Simulation summary

pristine Mo(110), surface Mo atom (bonded to H and 10 Mo; level with the adsorbate-free surface's top heavy atom) beside reacted AlHMe2 (split into CH3Al (on Mo), H (on Mo) and CH3 (on Mo)), surface coverage 0.89 nm⁻² / r2SCAN+rVV10 (remark: other products may be lower) / bond length Mo-H: 2.02 Å / shortest bond length Mo-Mo: 2.65 Å / longest bond length Mo-Mo: 3.17 Å